DFT results

Compound	System	Theory	Remark	Result
surface-hydroxylated m-HfO2(-111) (2.3 OH_t and 2.3 OH_br per nm²)	surface O atom (bonded to 2 Hf, and to S of the adsorbate; accepting an H bond from O; 0.5 Å below the adsorbate-free surface's top heavy atom) beside reacted SF4 (split into F3S (on O) and F (on Hf)), coverage 0.76 per nm²	r2SCAN ΔSCF on r2SCAN+rVV10 geometries	its lab check passed, but had no case like this; other products may be lower	O 1s BE (vs. E_vac of the adsorbate-free surface, one-point calibration to experiment) 536.23 eV; O 1s chemical shift referenced to the substrate's own O 1s line 1.03 eV; ΔBE_initial(O 1s) vs. substrate peak 0.71 eV; final-state term of ΔE_B(O 1s) relative to the substrate peak 0.32 eV
α-cristobalite SiO2 (101) with silanol number α_OH = 4.9 nm⁻² (single silanols)	surface O atom (bonded to Si, and to Ru of the adsorbate; 0.4 Å below the adsorbate-free surface's top heavy atom) beside the adsorbed product of the step O-Ru(C5H5)* + HCOOH → O-Ru(O2CH)* + CpH (earlier: RuCp2 binds at O-H and loses Cp as CpH), coverage 0.61 per nm²	HSE06 ΔSCF on r2SCAN+rVV10 geometries	its lab check passed, but had no case like this; the product may have lower forms	O 1s BE (vs. E_vac of the adsorbate-free surface, one-point calibration to experiment) 536.36 eV; O 1s chemical shift referenced to the substrate's own O 1s line -1.59 eV
wurtzite ZnO(10-10) fluorinated to 11.9 F/nm²	surface O atom (bonded to H and 3 Zn; 1.7 Å below the adsorbate-free surface's top heavy atom) beside reacted HF (split into F (on Zn) and H (on O)), coverage 0.75 per nm²	r2SCAN ΔSCF on r2SCAN+rVV10 geometries	its lab check passed, but had no case like this; the surface is metastable, as it has a lower form; other products may be lower	O 1s BE (vs. E_vac of the adsorbate-free surface, one-point calibration to experiment) 539.63 eV; O 1s chemical shift referenced to the substrate's own O 1s line 2.46 eV; ΔBE_initial(O 1s) vs. substrate peak 1.27 eV; final-state term of ΔE_B(O 1s) relative to the substrate peak 1.19 eV